α-quartz SiO2 (P3221), N on O's site next to N on O's site, charge +1, spin 1/2, about C1 symmetry, nucleus: O with 2 Si at 1.60 to 1.62 Å, 2.74 Å from the atom with the most spin
functional: PBEsol on HSE06 geometries
isotropic ¹⁷O hyperfine coupling a: -3.10 MHz
axial ¹⁷O hyperfine coupling b (A∥ = a + 2b): -4.73 MHz
quadrupole coupling eQVzz/h of ¹⁷O: -5.09 MHz
net spin on the atom (in its Voronoi cell): 0.027 electrons

monoclinic HfO₂, complex formed by Hf-site Sn and an O monovacancy, charge +1, spin 1/2, on the O site with 3 Hf at a mean 2.08 Å, about C1 symmetry, nucleus: O with 2 Hf at 2.01 to 2.07 Å and 1 Sn at 2.17 Å, 2.17 Å from the atom with the most spin
functional: DD-PBE0 on HSE06 geometries
remark: this charge is never the stable one
isotropic ¹⁷O hyperfine coupling a: -57.1 MHz
axial ¹⁷O hyperfine coupling b (A∥ = a + 2b): -18.1 MHz
quadrupole coupling eQVzz/h of ¹⁷O: -2.58 MHz
net spin on the atom (in its Voronoi cell): 0.117 electrons